Simulation summary

Na9Cd2Ag16 (P-62m, #189), far configuration by LDA -> DOS near EF (about ±0.4 eV) 0.270 states/eV per atom
TiMo (Cmmm) by PBE -> unit-cell parameter a 3.174 Å, lattice constant b 4.667 Å, cell parameter along the c axis 4.305 Å, D_calc 7.489 g cm⁻³, average distance from each atom to its closest neighbor 2.674 Å, shortest interatomic distance d_min 2.674 Å
WTiO4 (P2_1/c, #14), (001) slab, t_film = 7.4 Å by PBEsol -> DOS near EF (about ±0.2 eV) 0.405 states/eV per atom
zircon-type YVO4, (110) slab, t_film = 10.0 Å by PBEsol -> E_vac − E_CBM 4.8 eV
GaAl4PSb4 (R3m, #160), (11-20) slab, t_film = 6.4 Å by PBE -> E_vac − E_CBM 4.7 eV
FeCoNi (I4mm), (100) surface, 3.7 Å film by PBEsol -> E_vac − EF 4.4 eV
fcc Pt by PW91 (remark: doubtful) -> DOS near EF (about ±0.4 eV) 1.503 states/eV per atom
Pb3Sn2SeSTe3 (C2) by PBE (remark: doubtful: it includes the strain energy of another functional's geometry) -> enthalpy of formation -0.4 eV atom⁻¹